First-principles data

Formula & Space group & Case & Method & Remark & Result \\
\hline
ordered Hf$_{0.25}$Zr$_{0.75}$O$_{2}$ & C2/m, #12 & - & GGA-PBEsol & - & average bond length from Zr to its 6 closest atoms 2.097 Å \\
(110) half-Heusler MgCuSn surface & - & 6.6 Å film & LDA & doubtful: it includes the strain energy of another functional's geometry & surface energy σ 1.06 J m-2 \\